Calculated properties

monoclinic Hf2ZrNi2Pd2As4 [Pm, monoclinic] by r2SCAN -> Hf 5d contribution to N(EF) in states per eV per Hf atom 0.14, Zr 4d contribution to N(EF) in states per eV per Zr atom 0.22, Ni 3d contribution to N(EF) in states per eV per Ni atom 0.14, Pd 4d contribution to N(EF) in states per eV per Pd atom 0.053, As 4s contribution to N(EF) in states per eV per As atom 0.004, As 4p contribution to N(EF) in states per eV per As atom 0.059
rhombohedral ordered ZrAs0.75P0.25 [R-3m, rhombohedral] by r2SCAN -> per-atom electron population of the occupied P(3p) states 3.8, DOS-weighted average of E − EF over occupied P 3p states -4.30 eV
orthorhombic YMg2Zn4 [Immm, orthorhombic] by r2SCAN -> K0 61 GPa
monoclinic La2Mg3Pd2Al [Cm, monoclinic] by r2SCAN (remark: metallic, and in good metals electrons carry most of the heat) -> Pugh's ratio B/G 2.10, longitudinal sound velocity 4.33 km/s, shear wave velocity 2.34 km/s, average sound velocity 2.61 km/s, Debye temperature 274 K, glass limit of κ_lat 0.62 W/m-K
MgTi2Co3 [P4/mmm] by r2SCAN -> ΔEf -0.26 eV/atom
orthorhombic Yb3Sn5 [Cmcm, orthorhombic] by r2SCAN -> spectral reflectance R(λ) at 450 nm 60 %, spectral reflectance R(λ) at 550 nm 64 %, spectral reflectance R(λ) at 633 nm 63 %, spectral reflectance R(λ) at 650 nm 63 %
La3AlTiSe7 [P63] by r²SCAN+rVV10 -> mh (∥ ab) 19 mₑ, mh* (∥ c) 0.67 mₑ
La3Si3Cl2 [C2/m] by r²SCAN+rVV10 -> interband contribution to ε2 at 3 eV 9.3, interband contribution to ε2 at 5 eV 5.8
trigonal LiMgPd2Al2 [P-3m1, trigonal] by r2SCAN -> zz component of the Al electric-field-gradient tensor in its principal axis system -1.23 ×10²¹ V/m², EFG asymmetry parameter η at the Al site 0.00, magnitude of e²qQ/h at the Al site 4.35 MHz, highest nuclear quadrupole resonance frequency of aluminum 1.31 MHz
C3H3N3O2 [P21/c] by r²SCAN+rVV10 -> average partial charge on carbon by Bader partitioning 0.81 e, average partial charge on hydrogen by Bader partitioning 0.31 e, average partial charge on oxygen by Bader partitioning -0.51 e, average partial charge on nitrogen by Bader partitioning -0.78 e
MgFeRuP2 [I-4m2] by r2SCAN -> cell volume per atom 13.9 Å³ per atom
triclinic ZnGa2SeS3 [P1, triclinic] by r2SCAN -> stiffness matrix element C44 43.3 GPa, stiffness matrix element C55 43.2 GPa, stiffness matrix element C66 42.4 GPa, stiffness matrix element C14 0.6 GPa, stiffness matrix element C15 -3.0 GPa, stiffness matrix element C16 2.7 GPa
hexagonal YNiSi [P-6m2, hexagonal] by r2SCAN -> zz component of the Y electric-field-gradient tensor in its principal axis system -3.39 ×10²¹ V/m², EFG asymmetry parameter η at the Y site 0.00, zz component of the Ni electric-field-gradient tensor in its principal axis system 1.96 ×10²¹ V/m², EFG asymmetry parameter η at the Ni site 0.00, magnitude of e²qQ/h at the Ni site 7.66 MHz, highest nuclear quadrupole resonance frequency of nickel 3.83 MHz
cubic Na6VH8 [Fm-3m, cubic] by r2SCAN -> shortest V–H distance 1.90 Å, shortest Na–H distance 2.33 Å
monoclinic Tl2TiI4Cl2 [C2/m, monoclinic] by r²SCAN+rVV10 -> centre of gravity of the occupied I 5p states with respect to the top of the valence band -1.52 eV, per-atom electron population of the occupied Cl(3p) states 5.4, centre of gravity of the occupied Cl 3p states with respect to the top of the valence band -2.92 eV
Gd(NO3)3 [P21/c] by HSE06 -> calculated direct gap Eg^dir 5.34 eV